DFT results

When YGaIrO₆ (#163) is calculated with DFT-r2SCAN, the main component V_zz of the EFG tensor at Y is -3.06 ×10²¹ V/m², the EFG asymmetry parameter η at the Y site is 0.13, the main component V_zz of the EFG tensor at Ga is 1.55 ×10²¹ V/m², the EFG asymmetry parameter η at the Ga site is 0.07, the size of the Ga NMR quadrupolar coupling C_Q is 6.40 MHz and the highest pure quadrupole resonance frequency of gallium is 3.20 MHz.
When Y2Cu2Bi (P4/mbm) is calculated with DFT-r2SCAN, the main component V_zz of the EFG tensor at Y is -8.57 ×10²¹ V/m², the EFG asymmetry parameter η at the Y site is 0.21, the main component V_zz of the EFG tensor at Cu is 2.94 ×10²¹ V/m², the EFG asymmetry parameter η at the Cu site is 0.38, the size of the Cu NMR quadrupolar coupling C_Q is 15.6 MHz and the highest pure quadrupole resonance frequency of copper is 8.00 MHz.